Simulation summary

Formula; Space group; System; Theory; Remark; Result
fluorite-type cobalt disilicide; Fm-3m, no. 225; migration of the Zn_{Co}–V_{Co} pair, path: the lowest for long-range travel; r²SCAN; not checked against measurements; "ΔP_min, lowest principal value of the transition-state elastic dipole tensor less the orientational average of the ground-state one (P > 0 for expansion) 5.4 eV; middle principal value of the elastic dipole difference between the transition state and the orientational average of the ground state, positive for expansion 7.8 eV; maximum eigenvalue of the elastic dipole difference P_saddle − ⟨Pgs⟩, with ⟨ ⟩ the average over orientations (positive = expansive) 11.4 eV"
Ti; P63/mmc; P on Ti's site at the I2 stacking fault on (0001); RPBE on r²SCAN geometries; not checked against measurements; E_seg at the site nearest the fault plane, negative for binding -0.344 eV
C2H4* → 2 CH2* on Al-terminated RuAl(100); -; -; RPBE//rev-vdW-DF2; not checked against measurements; ΔE_rxn (species adsorbed separately) 0.74 eV
reaction Co(Cp)* + O* → Co* + cyclo[CH(O)CHCHCHCH]* on Co(0001); -; -; optB88-vdW//rev-vdW-DF2; this method puts whole depositions too far uphill; ΔE_rxn (species adsorbed separately) 1.41 eV
non-crystalline SiO2 with 4.1 surface OH groups per square nanometer; -; "reaction O-H* + HfCp(NMe2)3 → O-Hf(C5H5)(NMe2)2* + HNMe2 (HfCp(NMe2)3 = (cyclopentadienyl)tris(dimethylamido)hafnium) at a full inhibitor layer of (dimethylamino)trimethylsilane (bound by SiMe3(NMe2) + H* → SiC3H9* + C2H7N; 2.8 per nm²), less one molecule per cell,, 1.45 nm² slab cell, gas phase at 10 Pa"; transition-state theory on rev-vdW-DF2//r²SCAN+rVV10; "not checked against measurements; one patch of a glass that a learned potential made; the slab has a lower form; with estimated vibrations"; "log10 of the site-normalized net reaction rate in s⁻¹ at 150 °C, with competing channels neglected 1.0; log10 of the site-normalized net reaction rate in s⁻¹ at 250 °C, with competing channels neglected 0.1; log10 of the site-normalized net reaction rate in s⁻¹ at 350 °C, with competing channels neglected -0.5"
a Si vacancy near the interface of SiO2 on the polar faces of 4H-SiC; -; 6.4 Å into the 4H-SiC from interface 2, the C face, (000-1), of 4H-SiC against SiO2, at a site bonded to 4 C; HSE06; "one site in one model; the defect moves or rebonds away from this site; a broken-symmetry spin state; this method missed its lab check"; "defect effective U parameter centered on charge state +1 0.82 eV; defect effective U parameter centered on charge state 0 -0.02 eV; defect effective U parameter centered on charge state -1 0.31 eV"
free-standing (010) slab of polar orthorhombic (Pca21) ZrO2 with 4 cation layers; -; bare slab, polar direction along c; r²SCAN+rVV10; "not checked against measurements; the k-mesh can miss a band edge"; mean electron affinity χ of the two faces, referenced to the bulk conduction band minimum 3.25 eV
SiHCl3_ads → SiHCl2_ads + Cl_ads on silicon-terminated TaSi2(10-12); -; -; harmonic transition-state theory on rev-vdW-DF2; "this method missed its lab check on barriers; a lower path, on which other bonds change too, may exist"; "lg(k_fwd/s⁻¹) at 200 °C 7.3; lg(k_fwd/s⁻¹) at 300 °C 8.1; lg(k_fwd/s⁻¹) at 400 °C 8.7; log10 kb (s⁻¹ per site, unit coverages) at 300 °C 0.2; log₁₀ of the surface reaction probability per collision from the gas phase at 300 °C -4.7"
elementary step MoF6* + SiH3* → MoF5* + SiH3F* on Si-terminated Mo3Si(110); -; -; rev-vdW-DF2; "DFT didn't follow the whole path; further bonds break past the saddle"; "molybdenum-fluorine distance in the activated complex (bond being broken) 2.04 Å; F-Si bond length in the transition state (forming bond) 2.13 Å; transition-state imaginary-mode wavenumber with immobile slab atoms, sign dropped 207 cm⁻¹; total net Bader charge of the adsorbed species in the TS geometry -1.86 e; ZPE correction to Ea,fwd 0.03 eV"
the reaction WHF5* + H* → WF5* + H2* on W(110); -; -; optB88-vdW//rev-vdW-DF2; "the same calculation in rev-vdW-DF2 missed its lab check; only an estimate, as no saddle converged"; transition-state energy relative to the separately adsorbed reactants 0.61 eV
N_O defect in amorphous In2O3; -; n-type limit (EF at the CBM), references ½N2 and ½O2; HSE06; "a learned potential made the glass; not checked against measurements, and a related check on crystals missed"; "SD of E_form over sites (charge state +1) 0.46 eV; SD of E_form over sites (charge state -1) 0.26 eV"
beta-silicon nitride; -; (O_{i}–O_{i}) defect complex, charge -1, C1 symmetry, atom: the defect's O with the shorter distance to its nearest Si, with 2 Si as neighbours; r²SCAN; -; "Einstein wavenumber ν̃_E in the stiffest direction with the remaining atoms held fixed 833 cm⁻¹; Einstein wavenumber along the intermediate principal axis (all other atoms fixed) 511 cm⁻¹; lowest principal Einstein frequency of the atom with the rest of the lattice held fixed 444 cm⁻¹"
Mo(110), with half a layer of O in threefold hollows (2×1); -; "C atom (in C8H10O2Ru; bonded to 3 C and Ru; one of 2 alike) of reacted tricarbonyl(2,3-dimethylbutadiene)ruthenium (split into C8H10O2Ru (on Mo and O) and CO (on Mo)), coverage 0.89 per nm²"; r²SCAN ΔSCF on r²SCAN+rVV10 geometries; "not checked against measurements; other products may be lower"; "core-level C 1s binding-energy shift (relative to C bonded to 3 C and Ru in gaseous Ru(dmbd)(CO)3, after adding the adsorbate-free surface's work function) -1.06 eV; initial-state part of the C 1s shift (relative to C bonded to 3 C and Ru in gaseous Ru(dmbd)(CO)3, after adding the adsorbate-free surface's work function) 1.08 eV; final-state (screening) part of the C 1s shift (relative to C bonded to 3 C and Ru in gaseous Ru(dmbd)(CO)3, after adding the adsorbate-free surface's work function) -2.14 eV"
gaseous [(ZnBr2)2]⁺; -; doublet, cation of: zinc dibromide dimer; ωB97X-D3(BJ); -; "lowest Zn Hirshfeld atomic charge 0.47 e; Hirshfeld charge of the most positive zinc atom 0.54 e; lowest Br Hirshfeld atomic charge -0.17 e; Hirshfeld charge of the most positive bromine atom 0.12 e; per-atom Zn Hirshfeld spin population 0.01; minimum stockholder (Hirshfeld) spin population at an individual Br atom 0.00"
Al(dmap) adsorbed on Al-terminated θ-CuAl2(001) precovered with 2.7 dmap per nm²; -; 1.83 nm² cell, dmap: 1-dimethylamino-2-propoxide; r²SCAN+rVV10//rev-vdW-DF2; "the same calculation in rev-vdW-DF2 missed its lab check on clean surfaces; the surface itself rearranges; the search may have missed a lower arrangement of the layer; the clean surface's cell may differ in width; it binds differently on the clean surface"; change in adsorption energy relative to the clean surface (positive = weaker binding) 2.43 eV
Σ7 (41-50)[0001] symmetric tilt grain boundary in hcp Ru; -; -; PBEsol + Landauer transport; the same calculation in r2SCAN missed its lab check; "RA product 0.780 fΩ m²; R̄ 52.8 %; ballistic Landauer conductance per unit area 0.6772 ×10¹⁵ S/m²"
H-adatom-decorated Ti_Mo in isolated 1L 2H-MoTe2; -; -; dielectric-dependent range-separated hybrid r²SCAN; "the same atoms are lower as another defect; such values missed their lab check"; "(1+/0) level relative to the valence band maximum 0.17 eV; (1+/0) level's depth below the conduction band minimum 1.74 eV; Fermi-level position of the +1/0 charge-state transition, with the vacuum level as zero -5.23 eV; (0/1−) level relative to the valence band maximum 0.83 eV; (0/1−) level's depth below the conduction band minimum 1.07 eV; Fermi-level position of the 0/-1 charge-state transition, with the vacuum level as zero -4.57 eV"
free-standing (001) slab of monoclinic (P21/c) HfO2 with 2 cation layers; -; H2O uptake: 2 per 26 Å² per face; r²SCAN+rVV10; not checked against measurements; average bond length in cation layer 1 from the surface (averaged over both surfaces) 2.130 Å
initially clean Pt(111) after adsorption of 15.0 H atoms per nm²; -; reaction H(g) → H(surface), A = 0.80 nm² per surface cell; rev-vdW-DF2//r²SCAN+rVV10; "r2SCAN+rVV10 missed its lab check; a rebuilt layer, which a real surface needn't reach; r2SCAN+rVV10's magnetism here may be an artefact"; average ΔE of reaction over the coverage range from zero to the present coverage -2.82 eV
gas-phase reaction Y(iPr-amd)3 + H2O → Y(OH)(iPr-amd)2 + HiPr-amd; -; iPr-amd: N,N'-diisopropylacetamidinato; transition-state theory on ωB97M-V//PBE0-D3(BJ); "not checked against measurements; the saddle lies below the separated products; the reactants first form a complex; the barrier from the reactants' complex may be much higher"; "log10 of the pseudo-first-order rate coefficient (s⁻¹) at 200 °C under 100 Pa of the co-reactant 4.9; log10 of the pseudo-first-order rate coefficient (s⁻¹) at 300 °C under 100 Pa of the co-reactant 5.6; log10 of the pseudo-first-order rate coefficient (s⁻¹) at 400 °C under 100 Pa of the co-reactant 5.0"
H-covered Si(001)-2×1, with one C atom just under the site; -; reaction H* + H* → H2(g) (recombinative desorption) at the two atoms of one dimer (Si-H and Si-H), 2.36 nm² cell; HSE06-D3(BJ)//r²SCAN+rVV10; not checked against measurements; "reaction energy including product desorption 2.28 eV; surface reaction energy excluding product desorption 2.18 eV; energy cost of desorbing the gaseous product from the surface 0.10 eV"
a-InGaZnO (In:Ga:Zn = 1:3:6); -; "O atom (bonded to 1 In, 1 Ga and 1 Zn; 3.67 Å from the defect) at interstitial H (charge -1; as a hydroxyl; nearest metals Ga at 2.3 Å, Zn at 2.4 Å, Zn at 2.5 Å, Zn at 2.6 Å and Zn at 2.6 Å)"; r²SCAN; "such values missed their lab check; a learned potential made the glass; metals trap two of the electrons, and in HSE06 such forms are almost never as stable as charge +1; includes a lasting rearrangement of the glass"; "¹⁷O NMR quadrupolar coupling parameter C_Q 4.48 MHz; EFG tensor asymmetry 0.38"
Se vacancy (V_Se) in a free-standing puckered GeSe monolayer; -; -; rev-vdW-DF2; such values missed their lab check; "(1+/0) level relative to the valence band maximum -0.05 eV; (1+/0) level's depth below the conduction band minimum 1.24 eV; Fermi-level position of the +1/0 charge-state transition, with the vacuum level as zero -4.76 eV; (0/1−) level relative to the valence band maximum 0.65 eV; (0/1−) level's depth below the conduction band minimum 0.54 eV; Fermi-level position of the 0/-1 charge-state transition, with the vacuum level as zero -4.06 eV"
a-InGaO (In:Ga = 1:1); -; In atom (bonded to 6 O at 2.13 to 2.58 Å), defect-free, melt-quenched sample 2; HSE06 on r²SCAN geometries; "such values missed their lab check, which had only other elements; a learned potential made the glass"; C_Q(¹¹⁵In) -183 MHz